First-principles data

Within ωB97M-V/SMD//B3LYP-D4 with no outer waters, aqueous [Hf(C6H5O)(OH)5]²⁻ (octahedral, singlet, ligand bound by 1 phenolic O; ligand, in any protonation state: phenolate) is found to have a bond order (Wiberg) between Hf and the ligand phenolic O of 0.54, a lowest Wiberg index between hafnium and a hydroxo ligand of 0.63 and a largest Hf–hydroxide Wiberg bond order of 0.65.